First-principles data

According to r2SCAN, an ultrathin sheet of ordered InSe0.75S0.25 (+0.8% biaxial strain in its plane) has an electron effective mass m* of 0.21 m_0.